Simulation summary

PBEsol ΔSCF on r2SCAN+rVV10 geometries run on adsorbate-free CoSi2(111) cut to expose an intact Si-Co-Si sandwich layer, surface Co atom (bonded to 7 Si, and to Cl of the adsorbate; 0.4 Å below the adsorbate-free surface's top heavy atom) beside intact adsorbed MoOCl4, surface coverage 0.91 nm⁻² (remark: its lab check passed, but had no case like this; partly dissociated, with a bond stretched by over 18%; its calibration, in a metal, may not carry over; at best metastable, as a reacted form is lower) finished: core-level Co 2p3/2 binding energy (from the Fermi level, calibrated to one measured line) = 778.35 eV
r2SCAN ΔSCF on r2SCAN+rVV10 geometries run on bare Co(0001) surface, surface Co atom (bonded to 9 Co, and to C of the adsorbate; 0.1 Å above the adsorbate-free surface's top heavy atom; one of 2 alike) beside the adsorbed product of the step OMe* → O* + CH3* (earlier: OMe is adsorbed alone), surface coverage 1.19 nm⁻² (remark: its calibration, in a metal, may not carry over; the product may have lower forms; about the mean of a spin-split line) finished: core-level Co 2p3/2 binding energy (from the Fermi level, calibrated to one measured line) = 778.33 eV
r2SCAN ΔSCF on r2SCAN+rVV10 geometries run on bare W(110), Co atom (in C5H5Co; bonded to 5 C, and to 4 W of the surface) of the adsorbed product of the step CoCp2 → Co(C5H5)* + C5H5*, coverage 0.88 per nm² (remark: its lab check passed, but had no case like this; its calibration, in a metal, may not carry over; the product may have lower forms; less sure for a transition metal in a compound) finished: core-level Co 2p3/2 binding energy (from the Fermi level, calibrated to one measured line) = 778.67 eV
r2SCAN ΔSCF on r2SCAN+rVV10 geometries run on bare Al(111) surface, Co atom (in C12H10Co2O6; bonded to 5 C and Co, and to Al of the surface; one of 2 alike) of reacted dicobalt hexacarbonyl tert-butylacetylene (rearranged), surface coverage 0.91 nm⁻² (remark: its lab check passed, but had no case like this; its calibration, in a metal, may not carry over; other products may be lower; less sure for a transition metal in a compound) finished: core-level Co 2p3/2 binding energy (from the Fermi level, calibrated to one measured line) = 780.13 eV